Calculated properties

Within PBEsol, a (100)-oriented ZrMn2B2 surface [I4/mmm, #139] (11.8 Å film) is found to have a WF of 4.42 eV.
a (001)-oriented PdAu2In6 surface [Immm, #71] (20.6 Å film) was studied in PBEsol, where its WF equals 4.38 eV.
Within PBEsol, a (11-20)-oriented La3Bi2S surface [P-3m1, #164] (8.9 Å film) is found to have a WF of 3.38 eV.
a (010)-oriented Co6GaAl5 surface [Cmmm, #65] (18.0 Å film) was studied in LDA, where its WF equals 5.11 eV.
a (101)-oriented Ru2Co3Al5 surface [P4/mmm, #123] (11.3 Å film) was studied in r²SCAN+rVV10, where its WF equals 3.99 eV.
A (001) surface slab of Ba4PtP (about 10 Å thick (on the ordered crystal's own axes)) was studied in optB88-vdW, where its WF equals 2.48 eV.
The (110) surface of Sc4AsSe4 [I4/m] (18.0 Å film) was studied in PBEsol, where its WF equals 3.88 eV.
Within LDA, an ultrathin sheet of stage-2 lithiated graphite (LiC12) (1 layer) is found to have a WF of 3.63 eV.
A (001) surface slab of Pd2Au4In3 (about 8 Å thick (on the ordered crystal's own axes), with Sn for the outermost In) was studied in HSE06, where its WF equals 4.58 eV.
The (10-10) surface of Pt3Pd2Zn4 [P-3m1] (11.1 Å film) was studied in r²SCAN+rVV10+SOC, where its WF equals 4.89 eV.
Within LDA, a (001)-oriented Ca2PtAs2 surface [C2/m, #12] (9.6 Å film) is found to have a WF of 4.42 eV.
The (11-20) surface of BaZnGa [P63/mmc] (10.9 Å film) was studied in r²SCAN+SOC, where its WF equals 2.82 eV.
Within r²SCAN+SOC, a (001)-oriented LaPdSn2 surface [Cmcm, #63] (9.3 Å film) is found to have a WF of 4.04 eV.
Within r²SCAN+D3(BJ), a (100)-oriented Mg2ScZn surface [I4/mmm, #139] (9.0 Å film) is found to have a WF of 3.67 eV.
Within WC, a (110)-oriented PdNiCu4 surface [P4/mmm, #123] (9.4 Å film) is found to have a WF of 4.74 eV.
Within HSEsol, a (11-20)-oriented Hf4GeC2P surface [P-6m2, #187] (8.3 Å film) is found to have a WF of 3.60 eV.
The (101) surface of Y4Ag [I4/mmm] (3.5 Å film) was studied in r²SCAN, where its WF equals 2.97 eV.
Cd substituting for Ti in a sheet of TiZrTaSe6 (1 in 4) was studied in optPBE-vdW, where its WF equals 5.26 eV.
Within LDA, a (100)-oriented Zr2Ti4MoN7 surface [C2/m, #12] (9.6 Å film) is found to have a WF of 3.39 eV.
a (10-10)-oriented C14 Mg2Lu surface [P63/mmc, #194] (15.4 Å film) was studied in MS-B86bl, where its WF equals 3.31 eV.
Within HSE06, a (110)-oriented Mg8La surface [I4/mmm, #139] (13.6 Å film) is found to have a WF of 3.38 eV.
A (100) surface slab of Fe4Ni5 (about 11 Å thick ({110} on the underlying cubic axes)) was studied in mBEEF, where its WF equals 4.10 eV.
Within LDA, the (10-11) surface of Au4InGa2 [R-3m] (10.9 Å film) is found to have a WF of 4.72 eV.
Within r²SCAN, a (100)-oriented CaPdAuAg surface [I-4m2, #119] (8.3 Å film) is found to have a WF of 3.32 eV.
The (10-10) surface of Ta2PdAl3 [P63/mmc] (4.5 Å film) was studied in r²SCAN, where its WF equals 4.34 eV.
A (11-20) film of La2PtPd (about 8 Å thick ({110} on the underlying cubic axes), with Y for the outermost La) was studied in HSEsol, where its WF equals 3.64 eV.
Within HISS, a (110)-oriented Sr3YZn4 surface [P4/mmm, #123] (7.9 Å film) is found to have a WF of 3.02 eV.
a (110)-oriented Ru4AuAl5 surface [P4/mmm, #123] (4.3 Å film) was studied in LDA, where its WF equals 4.87 eV.
a (010)-oriented Si2CGe surface [C2/m, #12] (8.8 Å film) was studied in PBEsol, where its WF equals 4.51 eV.
Within BEEF-vdW, a (110) film of LaCu2 (about 13 Å thick, with Ge for the outermost Cu) is found to have a WF of 3.78 eV.
The (100) surface of Zr2PdAl2 [P4/mbm] (9.7 Å film) was studied in HSE12, where its WF equals 3.39 eV.
An ultrathin sheet of Nb5Se2 [I4/mmm, #139] (1 layer) was studied in r²SCAN+D3(BJ), where its WF equals 4.09 eV.